According to derived from a search for surface states (r2SCAN+rVV10), CuHo2Ge4O12 in No. 2 (remark: may differ on a face or cut of like energy; 4f levels left out) has a bulk bandgap retention at the surface with a semilocal functional of 94 %. According to derived from a search for surface states (r2SCAN), PaTlO3 in No. 221 has a bulk bandgap retention at the surface with a semilocal functional of 100 %. According to derived from a search for surface states (r2SCAN), AlZn2PN4 in No. 82 has a bulk bandgap retention at the surface with a semilocal functional of 49 %. At the derived from a search for surface states (r2SCAN) level, B3 beryllium monosulfide shows a bulk bandgap retention at the surface with a semilocal functional of 92 %. At the derived from a search for surface states (r2SCAN) level, Nd4Sr3O9 in No. 9 (remark: 4f levels left out) shows a bulk bandgap retention at the surface with a semilocal functional of 49 %. According to derived from a search for surface states (r2SCAN), ordered Mg0.25Zn0.75O in No. 8 has a bulk bandgap retention at the surface with a semilocal functional of 89 %. According to derived from a search for surface states (r2SCAN), perovskite strontium tantalum oxynitride in No. 140 (remark: the crystal distorts in a learned potential) has a bulk bandgap retention at the surface with a semilocal functional of 100 %. At the derived from a search for surface states (r2SCAN) level, pyrochlore cadmium pyroantimonate (remark: a learned potential puts a cut that couldn't be used 0.14 J/m² lower) shows a bulk bandgap retention at the surface with a semilocal functional of 0.00 %. At the derived from a search for surface states (r2SCAN) level, Sr5Ge2N6 in No. 15 shows a bulk bandgap retention at the surface with a semilocal functional of 82 %. According to derived from a search for surface states (r2SCAN), Ba6Al2O10 in No. 87 has a bulk bandgap retention at the surface with a semilocal functional of 93 %. At the derived from a search for surface states (r2SCAN) level, Zr3SiO8 in No. 121 (remark: may differ on a face or cut of like energy) shows a bulk bandgap retention at the surface with a semilocal functional of 92 %. According to derived from a search for surface states (r2SCAN+rVV10), Cu2MgSiSe4 in Pmn21 has a bulk bandgap retention at the surface with a semilocal functional of 100 %. At the derived from a search for surface states (r2SCAN) level, lanthanum yttriate (LaYO3) in No. 73 shows a bulk bandgap retention at the surface with a semilocal functional of 78 %. According to derived from a search for surface states (r2SCAN+rVV10), HgZn2Se2S in Cmc21 (remark: may differ on a face or cut of like energy) has a bulk bandgap retention at the surface with a semilocal functional of 100 %. At the derived from a search for surface states (r2SCAN) level, MoMgN2 in No. 194 (remark: may differ on a face or cut of like energy) shows a bulk bandgap retention at the surface with a semilocal functional of 0.00 %. According to derived from a search for surface states (r2SCAN), Zn2GaAsN4 in I-4 has a bulk bandgap retention at the surface with a semilocal functional of 31 %. According to derived from a search for surface states (r2SCAN), wurtz-stannite GaCd2AgS4 (remark: may differ on a face or cut of like energy) has a bulk bandgap retention at the surface with a semilocal functional of 96 %. At the derived from a search for surface states (r2SCAN) level, hafnium tungstate (HfW2O8) in No. 15 shows a bulk bandgap retention at the surface with a semilocal functional of 84 %. According to derived from a search for surface states (r2SCAN), ordered Sn0.25Ge0.75O2 in No. 71 (remark: may differ on a face or cut of like energy) has a bulk bandgap retention at the surface with a semilocal functional of 78 %. According to derived from a search for surface states (r2SCAN), corundum-type diindium trioxide (remark: may differ on a face or cut of like energy) has a bulk bandgap retention at the surface with a semilocal functional of 80 %. According to derived from a search for surface states (r2SCAN), Cu2ZnSiTe2S2 in C2 (remark: a learned potential puts a cut that couldn't be used 0.09 J/m² lower) has a bulk bandgap retention at the surface with a semilocal functional of 45 %. At the derived from a search for surface states (r2SCAN) level, ScGaN2 in Pna21 (remark: may differ on a face or cut of like energy) shows a bulk bandgap retention at the surface with a semilocal functional of 68 %. According to derived from a search for surface states (r2SCAN+rVV10), AgHoTe2 in No. 113 (remark: 4f levels left out) has a bulk bandgap retention at the surface with a semilocal functional of 100 %. At the derived from a search for surface states (r2SCAN) level, Sr2MgWO6 in I4/m (remark: may differ on a face or cut of like energy) shows a bulk bandgap retention at the surface with a semilocal functional of 85 %.